Computed values

crystal  space group  system  measured  theory  remark  result
WMoSi$_{4}$(100) surface  C2/m  11.8 Å slab  -  WC  -  electronic density of states near the Fermi level (within about 0.2 eV) 0.436 states/eV per atom
CoPd  C2/m  (001) surface, 4.4 Å film  -  DFT (PBEsol)  -  electronic density of states near the Fermi level (within about 0.2 eV) 1.253 states/eV per atom; spin polarization ratio near the Fermi energy -77.13 %; maximum local spin moment 2.057 μ_B
BaAl$_{4}$(100) surface  I4/mmm  6.8 Å slab  -  DFT (PBE)  -  electronic density of states near the Fermi level (within about 0.2 eV) 0.647 states/eV per atom
IrPdGe(100) surface  P4/nmm  7.8 Å slab  -  r2SCAN meta-GGA  -  electronic density of states near the Fermi level (within about 0.2 eV) 0.635 states/eV per atom
molybdenum diphosphide (MoP$_{2}$)  Cmc2$_{1}$  (010) surface plane, 11.1 Å slab  -  DFT (PBEsol)  -  electronic density of states near the Fermi level (within about 0.2 eV) 0.267 states/eV per atom
L12 FePd3  Pm-3m  -  ordered moment 2.7 μB (Cu3Au type, for Fe)  DFT (PBEsol)  -  electronic density of states near the Fermi level (within about 0.2 eV) 0.901 states/eV per atom; ⟨v$_{F}$⟩ 3.002 10⁵ m/s; spin polarization ratio near the Fermi energy -45.74 %; maximum local spin moment 3.209 μ_B
MoGeSi  Fdd2  -  -  r2SCAN meta-GGA  -  electronic density of states near the Fermi level (within about 0.2 eV) 0.237 states/eV per atom
Li2AgSn  Fm-3m  -  -  DFT (PBEsol)  -  electronic density of states near the Fermi level (within about 0.2 eV) 0.268 states/eV per atom; ⟨v$_{F}$⟩ 11.20 10⁵ m/s
hafnium disilicide (HfSi$_{2}$)  -  film, in (110) orientation,, ~11 Å thick, outermost Hf replaced by Nb  -  DFT (PBE)  -  electronic density of states near the Fermi level (within about 0.2 eV) 0.452 states/eV per atom
FeB-type LaSi  Pnma  (001) surface, 5.9 Å film  -  DFT-LDA  -  electronic density of states near the Fermi level (within about 0.2 eV) 0.823 states/eV per atom
Hf$_{2}$NbN$_{3}$(001) surface  Immm  14.2 Å slab  -  DFT (PBEsol)  -  electronic density of states near the Fermi level (within about 0.2 eV) 0.441 states/eV per atom
NbMo$_{2}$(10$\bar{1}$0) surface  P$\bar{3}$m1  10.5 Å slab  -  AM05  doubtful: the cells may differ in a second way, such as a distortion that only some of them made, so their differences needn't come from the stated change  electronic density of states near the Fermi level (within about 0.2 eV) 1.053 states/eV per atom
FeMnSSe  R3m  (11-20) surface, 3.5 Å film  -  DFT (PBEsol)  doubtful  electronic density of states near the Fermi level (within about 0.2 eV) 0.706 states/eV per atom; spin polarization ratio near the Fermi energy -33.35 %
GdYN2  P4/mmm  (110) surface, 4.9 Å film  -  DFT (PBEsol)  -  electronic density of states near the Fermi level (within about 0.2 eV) 0.017 states/eV per atom; maximum local spin moment 6.780 μ_B
rock-salt LuS  Fm-3m  -  -  DFT (PBEsol)  -  electronic density of states near the Fermi level (within about 0.2 eV) 0.407 states/eV per atom; ⟨v$_{F}$⟩ 9.478 10⁵ m/s
iron(III) niobate (FeNbO$_{4}$)  Cmmm  (010) surface plane, 13.4 Å slab  -  DFT (PBEsol)  not the ground state; doubtful  electronic density of states near the Fermi level (within about 0.2 eV) 0.251 states/eV per atom; spin polarization ratio near the Fermi energy -25.67 %